DFT results

At the DFT (r2SCAN) level, V_O + 2H near the interface of a-Al2O3 on bixbyite In2O3(001) (0.0 Å into the bixbyite In2O3 from interface 1) (remark: one site in one model; one charge is only metastable; the passivant doesn't stay bonded at the defect; its depth differs with its charge; the same calculation in HSE06 missed its lab check) shows a position of the +3/+2 defect level above the bixbyite In2O3 valence band maximum of -0.34 eV.